DFT results

With HSE06 ΔSCF on r²SCAN+rVV10 geometries, we obtain for an N atom (in C7H12HfNO; bonded to 2 C and Hf, and to Hf of the surface) of the adsorbed product of the step O-Hf(C5H5)(NMe2)2* + H2O → O-Hf(C5H5)(NMe2)(OH)* + HNMe2 (earlier: HfCp(NMe2)3 binds at O-H and loses NMe2 as HNMe2) on hydroxylated monoclinic HfO₂(1̄11) surface (2.3 terminal OH/nm², 2.3 bridging OH/nm²) (surface concentration Γ = 0.76 nm⁻²) (remark: not checked against measurements; the product may have lower forms) a N 1s core-level shift relative to N bonded to 2 C and one Hf in gas-phase CpHf(NMe2)3 of 0.22 eV.